First-principles data

Q: What does DFT (PBEsol) give for BeMgP<sub>4</sub>Si<sub>2</sub> in I-4 (remark: doubtful: the cell and its end members may not have kept one structure)?
A: The energy of mixing from MgSiP2 and BeSiP2 in the I-42d structure is 52.20 meV/atom.